compound & case & functional & remark & impurity-induced excess boundary resistance (resistance × area) [fΩ m²] & resistance-area product [fΩ m²] & mean electron reflectance [%] & Landauer conductance per unit cross-sectional area [×10¹⁵ S/m²] \\
\hline
Ag at the symmetric (11$\bar{2}$3)[1$\bar{1}$00] tilt GB in Ru (hcp) & occupying Ru lattice sites, 3.63 solutes per nm² & LAK + Landauer transport & the same calculation in r2SCAN missed its lab check on pure metals' clean boundaries; may not be converged & 0.031 & 0.688 & 54.6 & 0.7931 \\
W at the Σ3(111)[1$\bar{1}$0] symmetric tilt CTB of fcc Ir & occupying Ir lattice sites, 3.12 solutes per nm² & r2SCAN + Landauer transport & this method missed its lab check on pure metals' clean boundaries; may not be converged & 0.189 & 0.286 & 35.1 & 1.224 \\